Computed values

Cu5In4Sn [Cm, #8]
functional: r²SCAN
lattice parameter along the a axis: 18.25 Å
b: 3.072 Å
c-axis lattice parameter: 6.420 Å
D_calc: 8.268 g cm⁻³
nearest-neighbor distance averaged over all atoms: 2.623 Å
β (conventional cell): 91.20 degrees

ordered In0.375Ga0.625Te0.375Se0.625 [P3m1, #156], +3% biaxial strain in the (0001) plane
functional: PBE+D3(BJ)
lattice parameter along the a axis: 4.098 Å
c-axis lattice parameter: 32.19 Å
D_calc: 5.216 g cm⁻³
nearest-neighbor distance averaged over all atoms: 2.613 Å
minimum first-shell distance around Se: 2.575 Å
first-shell Se bond distance (max.): 2.678 Å

ordered Sr0.5Ca0.5TiO3 [Cmcm, #63], -1% biaxial strain in the (001) plane
functional: GGA-PBE
volume: 11.7 Å^3/atom

TiIr2NbO8 [Cmmm]
functional: rSCAN
density of states N(E) averaged over approximately E_F ± 0.4 eV: 0.278 states/eV per atom